Simulation summary

* Sn$_2$Zn$_2$Sr$_3$(010) (Immm), 12.0 Å film: DFT-HSE06 (remark: doubtful: it includes the strain energy of another functional's geometry) surface energy 0.81 J/m2
* hexagonal SnTi$_3$(10$\bar{1}$0), 5.1 Å film: r2SCAN+SOC (remark: doubtful: it includes the strain energy of another functional's geometry) surface energy 1.64 J/m2
* RuLaNAs(100) (P4/nmm), 4.0 Å film: DFT-HSE06 (remark: doubtful: it includes the strain energy of another functional's geometry) surface energy 1.24 J/m2
* SrMg2PtIn (I4mm), (100) surface, 6.6 Å film: DFT-PBEsol surface energy 0.86 J/m2